First-principles data

crystal, case, theory, remark, "E_f + E_m (lowest formation energy, long-range migration barrier), q = +1 [eV]"
H at an interstitial site in a-SnO2, "156-atom sample no. 3, Fermi level at the conduction band minimum, against ½H2", HISS, "a learned potential made the glass; the activation energy is too high, to judge by measurements on In-Ga-Zn oxides", -0.19
H_i in a-In-Sn-Zn-O (In:Sn:Zn = 4:1:1), "150-atom sample no. 1, Fermi level at the conduction band minimum, against ½H2", r2SCAN, "a learned potential made the glass; the activation energy is too high, to judge by measurements on In-Ga-Zn oxides", -0.36
interstitial H in amorphous In-Hf oxide (In:Hf = 5:1), "155-atom sample no. 2, Fermi level at the conduction band minimum, against ½H2", HSE06, "a learned potential made the glass; the activation energy is too high, to judge by measurements on In-Ga-Zn oxides", 0.32
H interstitial in amorphous In-Zn-O (In:Zn = 1:3), "153-atom sample no. 7, Fermi level at the conduction band minimum, against ½H2", r2SCAN, "a learned potential made the glass; the activation energy is too high, to judge by measurements", -0.26
H_i in a-In-Ga-Zn-O (In:Ga:Zn = 1:1:4), "156-atom sample no. 2, Fermi level at the conduction band minimum, against ½H2", DD-PBE0, "a learned potential made the glass; the activation energy is too high, to judge by measurements", 0.39
interstitial H in amorphous In-Si oxide (In:Si = 5:1), "155-atom sample no. 2, Fermi level at the conduction band minimum, against ½H2", HSE06 (relaxed in HSE06), "a learned potential made the glass; the activation energy is too high, to judge by measurements on In-Ga-Zn oxides", -0.14
interstitial H in amorphous In-W oxide (In:W = 5:1), "165-atom sample no. 3, Fermi level at the conduction band minimum, against ½H2", r2SCAN, "a learned potential made the glass; the activation energy is too high, to judge by measurements on In-Ga-Zn oxides", 0.27
H_i in a-In-Ga-Zn-O (In:Ga:Zn = 5:1:6), "162-atom sample no. 2, Fermi level at the conduction band minimum, against ½H2", HSE06 (relaxed in HSE06), "a learned potential made the glass; the activation energy is too high, to judge by measurements", -0.13